Compound  Symmetry  Theory  Calculated band gap [eV]
NaO7P2Y  P21  HSE06  7.0